Computed values

## Ni5As (space group C2/m)
HSE06 results
electronic density of states near the Fermi level (within about 0.4 eV): 0.655 states/eV per atom

## intermetallic Ir4In3Sn3 (space group P2/m, no. 10)
HISS results
average volume per atom: 19.0 Å³/atom

## intermetallic TiAl2 (space group Cmmm, no. 65), point defect Ru_{Al} (site 1 of 3), 1 in every 24 substituted
rev-vdW-DF2 results
electronic density of states near the Fermi level (within about 0.4 eV): 0.553 states/eV per atom

## intermetallic Ba2SrPd(010) (space group Immm, no. 71), thickness t = 9.1 Å
r2SCAN results
surface formation energy: 0.39 J/m^2

## CuGa2AsSe2 (space group Cmc21, no. 36)
PBEsol+D3 results
calculated band gap Eg: 0.15 eV

## Mg2Cd3Se2Te3 (space group Imm2), (010) surface, 8.9 Å film
HSE06 results
mean nearest-neighbour distance: 2.663 angstrom
geometric slab thickness excluding atomic radii: 7.860 angstrom
minimum distance between any two atoms: 2.534 angstrom

## intermetallic La2ZnIn (space group P4/mmm, no. 123)
r2SCAN results
electronic density of states near the Fermi level (within about 0.4 eV): 0.822 states/eV per atom

## Sn3Ge3Si4 (space group Imm2)
PBEsol results
remark: doubtful: it relaxed to a cell whose proportions differ from the given one's by over 8%
average volume per atom: 24.8 Å³/atom

## intermetallic Ni2In3(11-20) (space group P-3m1, no. 164), thickness t = 4.4 Å
HISS results
calculated band gap Eg: 0.00 eV

## calcium palladium copper germanide Ca2PdCu4Ge3 (space group P-4m2, no. 115), neutral point defect V_{Ge} (5-fold site), 30-atom cell, μi = μi(pure element)
HSE06 results
remark: doubtful: it includes the strain energy of another functional's geometry
defect formation enthalpy ΔHf: 0.66 eV

## intermetallic Ni2CuAl2(11-20) (space group P3m1, no. 156), thickness t = 5.9 Å
r2SCAN results
surface formation energy: 1.73 J/m^2

## cesium rubidium bismuth sulfide CsRbBi2S4 (space group C2, no. 5), (100) slab, thickness t = 19.6 Å
HSE06 results
calculated lowest direct band-gap energy E_dir: 2.668 eV

## scandium vanadium boride ScV2B6 (space group P6/mmm, no. 191), (10-10) slab, thickness t = 4.5 Å
r2SCAN+D3(BJ)-ATM results
electronic density of states near the Fermi level (within about 0.2 eV): 0.528 states/eV per atom

## BiTaO4 (space group Pnc2), Sn substituting for Bi, 1 in 4
HISS results
calculated maximum gap around the Fermi energy: 1.869 eV
calculated energy gap between occupied and unoccupied states: 1.470 eV
total spin moment per cell: 1 μ_B
maximum site-projected spin moment: 0.234 μ_B
experiment: undoped BiTaO4 (phase not stated): band gap = 2.7 eV

## Sc4Pd2AgIn (space group R-3m), (10-10) surface, 5.5 Å film
r2SCAN results
work function φ: 3.50 eV

## Cd2Zn5S5Se2 (space group R3m, no. 160), point defect Cl_{S} (site 4 of 5), 1 in every 15 substituted
r2SCAN results
substitution energy: 1.12 eV